Within r2SCAN+rVV10, the reaction O-BCl2* + H2O + H2O → O-BCl(OH)* + HCl + H2O (co-reactant's ligand exchange; following O-H* + BCl3 → O-BCl2* + HCl; the grafted B is bonded to one O of the surface) on α-cristobalite SiO2(101) surface with a single-silanol density of 4.9 nm⁻² (lateral cell area of 1.63 nm²) (remark: not checked against measurements) is found to have a co-adsorption energy of both molecules before reaction, negative if bound of -1.75 eV, an energy change on going from the separated reactants to the separated products of -0.51 eV, an overall reaction energy at the best site found, separated reactants to separated products of -0.66 eV, a ΔE_rxn from the separated reactants to the adsorbed products, prior to desorption of -1.57 eV and a total desorption energy for the two gaseous byproducts of 1.06 eV.